First-principles data

We ran r2SCAN molecular dynamics on the recoil ejection of H2O from the surface of rearranged form of amorphous SiO2 with free OH, then modified (added HCl: 2.8 per nm²) (kick along the outward normal to the group H2O as a whole, which has no covalent bonds to the surface and whose O lies 0.83 Å below the highest atom, 1.45 nm² cell at 0 K, one trajectory after a recoil of 1.018 eV) (remark: may be off, as the trajectory didn't conserve energy well; a learned potential made the glass) and found that its backward pull on the H₂O unit 133.3 fs into the trajectory is 0.14 eV/Å and its backward pull on the H₂O unit 158.8 fs into the trajectory is 0.08 eV/Å.